DFT results

Compound	Symmetry	Case	Theory	Pair separation r(Al–Al) for the most stable structure identified [Å]
Cu	Fm-3m	Al-Al pair (Al on Cu's site), 108-site supercell	r2SCAN	3.58